Computed values

* Zn solute at the Σ9(221)[1-10] STGB in bcc Mo, interstitial site of lowest energy, 1 impurity atom per 0.89 nm²: DFT-r2SCAN (remark: this method missed its lab check) energy change on moving the solute from a substitutional site in bulk Mo to the segregation site -0.55 eV